First-principles data

crystal & space group & theory & efficiency of a flat lens's zone at 365 nm [%] \\
\hline
scandium pyrogermanate & Fd-3m & Meep, on r2SCAN with the gap of HSE06 & 60.2 \\
MgAl$_2$GeN$_4$ & I-42m & Meep, on r2SCAN with the gap of HSE06 & 69.2 \\